Compound & System & Functional & Remark & Result \\
\hline
BCl3 on graphite(0001) & molecular adsorption, coverage 0.77 nm⁻² & RPBE-D3//r2SCAN+rVV10 & not checked against measurements & adsorption energy E_ads (negative = exothermic) -0.37 eV \\
amorphous mixed oxide of indium, gallium and zinc in the atomic proportions 5:1:3 & O atom (bonded to 2 Ga and 1 Zn; 3.70 Å from the defect) at interstitial H (charge -1; as a hydroxyl; nearest metals Zn at 2.6 Å, In at 2.6 Å, Ga at 2.6 Å, Zn at 2.6 Å and Ga at 2.7 Å) & r²SCAN & not checked against measurements; a learned potential made the glass; it may ionize in a larger cell; metals trap two of the electrons, and in HSE06 such forms are almost never as stable as charge +1; includes a lasting rearrangement of the glass; without the cell's charged background, about 0.2 eV higher per unit of positive charge; with the core hole its sign may differ & O 1s BE shift (initial state only) vs. mean O BE of the defect-free film 0.71 eV; ΔE_B(O 1s, initial state) with respect to the same site in the defect-free cell 0.00 eV \\